tetragonal Tl5BrF4 in P4, tetragonal by r2SCAN+rVV10 -> formation energy -1.62 eV per atom
orthorhombic ReTiP in Ima2, orthorhombic by DFT (r2SCAN) -> formation energy -0.91 eV per atom
rhombohedral PdNiO3 in R-3, rhombohedral by r2SCAN+U -> formation energy -0.86 eV per atom
SrRuSi in P4/nmm by DFT (r2SCAN) -> formation energy -0.65 eV per atom
MnTcO3 in R-3 by hybrid DFT (HSE06) -> formation energy -1.75 eV per atom
cubic Cr4GaLiO8 in F-43m, cubic by r2SCAN+U -> formation energy -2.38 eV per atom
hexagonal KCsO2 in P-62m, hexagonal by r2SCAN+rVV10 -> formation energy -1.20 eV per atom
rhombohedral La2CCl2 in R-3m, rhombohedral by r2SCAN+D4 -> formation energy -1.68 eV per atom
orthorhombic PaLuO4 in Pmmn, orthorhombic by DFT (r2SCAN) -> formation energy -3.96 eV per atom
hexagonal TiHf2B6 in P6/mmm, hexagonal by DFT (r2SCAN) -> formation energy -1.07 eV per atom
Lu2OCl in P-3m1 by r2SCAN+rVV10 -> formation energy -2.35 eV per atom
monoclinic FeMn2KS4 in P2/c, monoclinic by DFT (r2SCAN) -> formation energy -1.04 eV per atom